Relaxed structures from a DFT study of P substituting for Co at the Σ3 (112)[1-10] symmetric tilt grain boundary in fluorite CoSi2

They can include metastable forms and reference structures, such as a clean host or a free molecule. Learned potentials proposed many of the starting structures, and made any amorphous part.

A slab (Co65PSi132), relaxed in r2SCAN with the first 27 atoms held:
198
Lattice="11.276 0 0 0 9.2068 0 0 0 36.63" pbc="T T F"
Si 0.942 2.056 15.955
Si 4.701 2.056 15.955
Si 8.459 2.056 15.955
Co 0.942 4.343 16.138
Co 4.701 4.343 16.138
Co 8.459 4.343 16.138
Si 0.942 6.712 16.061
Si 4.701 6.712 16.061
Si 8.459 6.712 16.061
Si 2.821 5.323 17.182
Si 6.58 5.323 17.182
Si 10.339 5.323 17.182
Co 2.821 7.716 17.198
Co 6.58 7.716 17.198
Co 10.339 7.716 17.198
Si 2.821 0.9 17.333
Si 6.58 0.9 17.333
Si 10.339 0.9 17.333
Si 0.942 2.677 18.299
Si 4.701 2.677 18.299
Si 8.459 2.677 18.299
Co 0.942 4.953 18.475
Co 4.701 4.953 18.475
Co 8.459 4.953 18.475
Si 0.942 7.269 18.515
Si 4.701 7.269 18.515
Si 8.459 7.269 18.515
Co 2.831 4.14 6.496
Co 6.59 4.14 6.496
Co 10.348 4.14 6.496
Si 2.828 6.375 6.548
Si 6.587 6.375 6.548
Si 10.346 6.375 6.548
Si 0.951 4.948 7.436
Si 4.71 4.948 7.436
Si 8.468 4.948 7.436
Co 0.949 7.261 7.412
Co 4.708 7.261 7.412
Co 8.466 7.261 7.412
Si 0.946 0.347 7.507
Si 4.704 0.347 7.507
Si 8.463 0.347 7.507
Co 2.826 1.194 8.455
Co 6.585 1.194 8.455
Co 10.343 1.194 8.454
Si 2.828 8.094 8.473
Si 6.587 8.094 8.473
Si 10.346 8.094 8.473
Si 2.823 3.445 8.588
Si 6.582 3.445 8.587
Si 10.341 3.445 8.587
Si 0.947 1.935 9.59
Si 4.705 1.935 9.59
Si 8.464 1.935 9.59
Co 0.946 4.242 9.637
Co 4.704 4.243 9.636
Co 8.463 4.243 9.636
Si 0.945 6.535 9.575
Si 4.704 6.535 9.575
Si 8.463 6.535 9.575
Si 2.824 0.432 10.634
Si 6.583 0.432 10.634
Si 10.341 0.432 10.634
Co 2.825 7.326 10.638
Co 6.584 7.326 10.638
Co 10.342 7.326 10.638
Si 2.826 5.023 10.681
Si 6.585 5.024 10.681
Si 10.343 5.023 10.681
Si 0.946 8.098 11.717
Si 4.705 8.098 11.716
Si 8.463 8.098 11.716
Co 0.945 1.179 11.765
Co 4.704 1.179 11.765
Co 8.462 1.179 11.765
Si 0.942 3.474 11.793
Si 4.7 3.474 11.793
Si 8.459 3.474 11.793
Si 2.821 6.551 12.812
Si 6.58 6.551 12.812
Si 10.338 6.552 12.812
Si 2.824 1.943 12.858
Si 6.583 1.943 12.858
Si 10.341 1.943 12.858
Co 2.822 4.245 12.865
Co 6.581 4.245 12.864
Co 10.339 4.245 12.865
Si 0.942 0.433 13.914
Si 4.701 0.433 13.913
Si 8.459 0.433 13.913
Si 0.943 5.035 13.927
Si 4.702 5.035 13.927
Si 8.46 5.035 13.927
Co 0.942 7.328 13.888
Co 4.701 7.328 13.887
Co 8.46 7.328 13.887
Si 2.822 8.107 14.909
Si 6.581 8.107 14.909
Si 10.34 8.107 14.909
Si 2.821 3.574 15.026
Si 6.58 3.574 15.026
Si 10.338 3.574 15.026
Co 2.822 1.18 15.097
Co 6.58 1.18 15.097
Co 10.339 1.18 15.097
Co 2.824 1.867 19.334
Co 6.58 1.867 19.336
Co 10.337 1.867 19.333
Si 2.822 8.739 19.435
Si 6.579 8.74 19.432
Si 10.337 8.74 19.435
Si 2.822 4.191 19.54
Si 6.58 4.19 19.543
Si 10.338 4.191 19.54
Si 0.942 1.144 20.517
Si 4.702 1.144 20.528
Si 8.459 1.144 20.528
Si 0.942 5.729 20.598
Si 4.701 5.729 20.595
Si 8.46 5.729 20.594
Co 0.942 8.066 20.588
Co 4.701 8.066 20.589
Co 8.458 8.066 20.589
Si 2.825 2.64 21.59
Si 6.582 2.641 21.593
Si 10.338 2.641 21.588
Co 2.821 4.957 21.675
Co 6.579 4.959 21.677
Co 10.338 4.957 21.674
Si 2.822 7.265 21.686
Si 6.579 7.263 21.683
Si 10.338 7.265 21.683
Co 0.943 1.889 22.672
Co 4.703 1.892 22.689
Co 8.46 1.893 22.688
Si 0.941 4.191 22.748
Si 4.701 4.189 22.753
Si 8.458 4.189 22.751
Si 0.946 8.798 22.764
Si 4.697 8.8 22.762
Si 8.462 8.8 22.761
Si 2.82 1.134 23.793
Si 6.58 1.135 23.808
Si 10.339 1.133 23.793
Si 2.828 5.724 23.838
Si 6.582 5.723 23.845
Si 10.34 5.725 23.835
Co 6.577 8.036 23.85
Co 2.82 8.03 23.86
Co 10.345 8.032 23.852
Si 0.946 2.662 24.839
Si 4.71 2.646 24.878
Si 8.456 2.643 24.878
Co 4.707 4.946 24.924
Co 8.46 4.943 24.919
Co 0.945 4.965 24.921
Si 4.704 7.244 24.925
Si 8.458 7.239 24.904
Si 0.941 7.274 24.963
Co 2.815 1.881 25.972
Co 6.583 1.873 26.002
Co 10.352 1.884 25.969
Si 2.824 4.204 25.988
Si 6.585 4.19 26.011
Si 10.34 4.206 25.987
Si 2.823 8.777 26.016
Si 6.573 8.77 26.013
Si 10.342 8.778 26.01
Si 0.943 1.146 27.018
Si 4.7 1.13 27.066
Si 8.466 1.122 27.067
Si 4.692 5.686 27.086
Si 8.483 5.692 27.079
Si 0.941 5.752 27.06
Co 4.687 7.999 27.132
Co 8.463 8.002 27.079
Co 0.938 8.06 27.215
Si 2.861 2.675 28.066
Si 10.315 2.683 28.06
Si 6.591 2.65 28.156
Co 2.775 4.92 28.2
Co 10.392 4.929 28.202
Co 6.59 4.953 28.198
Si 2.821 7.154 28.153
Si 6.597 7.201 28.214
Si 10.315 7.177 28.185
Si 8.387 8.813 29.137
Si 4.892 8.857 29.137
Si 4.712 4.132 29.161
Si 8.462 4.122 29.158
Si 0.957 9.101 29.168
Co 4.644 1.831 29.324
Co 8.552 1.817 29.316
Si 0.946 4.129 29.291
Si 2.537 1.386 30.062
Si 10.66 1.391 30.052
Si 6.604 1.295 30.224
P 0.956 2.714 31.116

A slab (Co65PSi132), relaxed in r2SCAN with the first 27 atoms held:
198
Lattice="11.276 0 0 0 9.2068 0 0 0 36.63" pbc="T T F"
Si 0.942 2.056 15.955
Si 4.701 2.056 15.955
Si 8.459 2.056 15.955
Co 0.942 4.343 16.138
Co 4.701 4.343 16.138
Co 8.459 4.343 16.138
Si 0.942 6.712 16.061
Si 4.701 6.712 16.061
Si 8.459 6.712 16.061
Si 2.821 5.323 17.182
Si 6.58 5.323 17.182
Si 10.339 5.323 17.182
Co 2.821 7.716 17.198
Co 6.58 7.716 17.198
Co 10.339 7.716 17.198
Si 2.821 0.9 17.333
Si 6.58 0.9 17.333
Si 10.339 0.9 17.333
Si 0.942 2.677 18.299
Si 4.701 2.677 18.299
Si 8.459 2.677 18.299
Co 0.942 4.953 18.475
Co 4.701 4.953 18.475
Co 8.459 4.953 18.475
Si 0.942 7.269 18.515
Si 4.701 7.269 18.515
Si 8.459 7.269 18.515
P 10.322 1.887 6.466
Co 10.331 4.112 6.479
Co 6.598 4.191 6.481
Si 6.622 6.427 6.541
Si 10.32 6.423 6.536
Si 2.804 6.51 6.547
Si 0.903 0.427 7.415
Si 8.516 0.444 7.407
Si 0.925 4.993 7.415
Si 4.727 4.989 7.434
Co 0.926 7.315 7.372
Co 4.704 7.262 7.379
Co 8.473 7.34 7.401
Si 4.693 0.358 7.502
Si 8.478 4.994 7.453
Co 6.601 1.203 8.422
Co 2.801 1.201 8.451
Si 2.815 3.449 8.467
Si 2.825 8.112 8.483
Si 6.568 8.109 8.469
Si 10.348 8.118 8.498
Co 10.351 1.192 8.612
Si 6.602 3.454 8.565
Si 10.328 3.452 8.593
Si 0.938 6.551 9.548
Si 0.961 1.939 9.632
Si 4.701 1.929 9.577
Si 8.454 1.941 9.624
Co 4.681 4.237 9.571
Co 0.966 4.25 9.567
Co 8.461 4.259 9.627
Si 4.702 6.544 9.559
Si 8.467 6.554 9.564
Si 2.821 0.438 10.638
Si 6.584 0.439 10.623
Co 2.821 7.327 10.635
Co 6.579 7.33 10.625
Si 10.341 0.416 10.725
Si 2.822 5.018 10.659
Si 6.565 5.021 10.662
Si 10.362 5.019 10.673
Co 10.348 7.311 10.653
Si 0.951 8.1 11.727
Si 4.701 8.101 11.714
Si 8.456 8.096 11.719
Co 0.962 1.184 11.799
Co 4.707 1.182 11.756
Co 8.439 1.183 11.794
Si 0.949 3.485 11.754
Si 4.697 3.482 11.751
Si 8.455 3.479 11.781
Co 2.826 4.247 12.849
Co 6.57 4.248 12.85
Si 10.338 6.544 12.818
Si 2.819 6.551 12.806
Si 6.581 6.553 12.801
Si 2.836 1.949 12.865
Si 10.34 1.943 12.867
Si 6.569 1.95 12.868
Co 10.346 4.239 12.854
Si 0.945 0.429 13.929
Si 4.702 0.433 13.908
Si 8.455 0.427 13.926
Si 0.948 5.031 13.922
Si 4.699 5.036 13.922
Si 8.458 5.029 13.919
Co 0.942 7.323 13.89
Co 4.702 7.326 13.882
Co 8.458 7.323 13.888
Si 2.824 8.105 14.908
Si 6.58 8.104 14.908
Si 10.338 8.105 14.909
Si 2.822 3.575 15.019
Si 6.579 3.575 15.019
Si 10.339 3.574 15.023
Co 2.825 1.179 15.102
Co 6.578 1.178 15.102
Co 10.338 1.177 15.102
Co 2.821 1.869 19.337
Co 6.58 1.869 19.337
Co 10.339 1.869 19.336
Si 2.821 8.741 19.43
Si 6.58 8.741 19.431
Si 10.339 8.741 19.431
Si 2.821 4.192 19.542
Si 6.58 4.192 19.542
Si 10.338 4.192 19.542
Si 0.942 1.147 20.529
Si 4.7 1.147 20.529
Si 8.459 1.147 20.529
Si 0.942 5.734 20.593
Si 4.701 5.734 20.593
Si 8.459 5.734 20.593
Co 0.942 8.07 20.587
Co 4.7 8.069 20.587
Co 8.459 8.07 20.587
Si 2.822 2.645 21.592
Si 6.58 2.645 21.592
Si 10.339 2.645 21.592
Co 2.821 4.964 21.676
Co 6.579 4.964 21.676
Co 10.338 4.964 21.676
Si 2.821 7.269 21.682
Si 6.579 7.269 21.681
Si 10.338 7.269 21.681
Co 0.942 1.9 22.688
Co 4.7 1.9 22.688
Co 8.459 1.9 22.688
Si 0.941 4.193 22.744
Si 4.699 4.193 22.745
Si 8.458 4.193 22.744
Si 0.942 8.809 22.757
Si 4.701 8.809 22.757
Si 8.459 8.809 22.757
Si 2.82 1.143 23.799
Si 6.579 1.143 23.799
Si 10.337 1.143 23.799
Si 2.823 5.733 23.842
Si 6.582 5.733 23.842
Si 10.34 5.733 23.842
Co 2.821 8.044 23.847
Co 6.579 8.044 23.846
Co 10.338 8.044 23.846
Si 0.943 2.656 24.879
Si 4.702 2.656 24.879
Si 8.461 2.656 24.879
Co 0.944 4.951 24.911
Co 4.703 4.951 24.911
Co 8.461 4.951 24.911
Si 0.941 7.253 24.913
Si 4.7 7.253 24.913
Si 8.458 7.252 24.913
Co 2.822 1.887 25.983
Co 6.581 1.887 25.983
Co 10.34 1.887 25.983
Si 2.823 4.196 26.006
Si 6.581 4.196 26.006
Si 10.34 4.196 26.006
Si 2.821 8.79 26.012
Si 6.58 8.79 26.012
Si 10.338 8.79 26.012
Si 0.942 1.137 27.055
Si 4.701 1.137 27.055
Si 8.46 1.137 27.055
Si 0.945 5.714 27.058
Si 4.704 5.714 27.058
Si 8.463 5.714 27.058
Co 0.94 8.015 27.099
Co 4.699 8.015 27.099
Co 8.457 8.015 27.099
Si 2.825 2.679 28.142
Si 6.584 2.679 28.142
Si 10.342 2.679 28.142
Co 2.825 4.985 28.183
Co 6.584 4.985 28.183
Co 10.342 4.985 28.183
Si 2.818 7.227 28.188
Si 6.577 7.227 28.188
Si 10.335 7.227 28.188
Si 0.945 4.136 29.139
Si 4.704 4.136 29.139
Si 8.462 4.136 29.139
Si 0.949 8.849 29.146
Si 4.707 8.849 29.146
Si 8.466 8.849 29.145
Co 0.947 1.869 29.246
Co 4.705 1.869 29.246
Co 8.464 1.869 29.246
Si 2.827 1.104 30.135
Si 6.585 1.104 30.135
Si 10.344 1.104 30.135
